YCeO₂I₂ [No. 99] by r2SCAN+rVV10 → E_exf per unit area 16.1 meV/Å^2, E_exf 43 meV atom⁻¹, electrostatic potential step across the monolayer 0.23 eV, layer thickness z_max − z_min from atomic coordinates 6.05 Å, monolayer strain on release from the crystal 0.0 %